Simulation summary

When a surface Zn atom (bonded to 3 O, and to Cl of the adsorbate; 3.4 Å below the adsorbate-free surface's top heavy atom) beside intact adsorbed BCl3 on non-crystalline InGaZnO4 carrying 6.9 OH per nm² of surface (surface coverage 0.86 nm⁻²) is calculated with r²SCAN+rVV10 (remark: one small patch, and a learned potential made the glass; the surface is metastable, as it has a lower form; a bond of the surface opens), the d_min(Zn–O) is 1.86 Å, the longest Zn–O bond length is 2.03 Å and the surface–adsorbate Zn–Cl bond length is 2.42 Å.